Simulation summary

According to r2SCAN+rVV10, Na4EuSi2Se6 (C2) has a magnetization M of 0.54 μB/atom. At the r2SCAN+U level, Ce6TaO12 (R-3) shows a magnetization M of 0.26 μB/atom. According to r2SCAN+U, NaAgCuF6 (P4_2nm) has a magnetization M of 0.00 μB/atom. At the r2SCAN+rVV10 level, AgSeO3 (P-1) shows a magnetization M of 0.00 μB/atom. At the r2SCAN+U level, Sr4FePtO8 (Cmmm) shows a magnetization M of 0.35 μB/atom. At the r²SCAN level, Ba5Sr4In4 (I4/m) shows a magnetization M of 0.07 μB/atom. According to r²SCAN, ZrNi3Zn2 (P-3m1) has a magnetization M of 0.01 μB/atom. According to r²SCAN, MgTcF6 (P-31c) has a magnetization M of 0.00 μB/atom.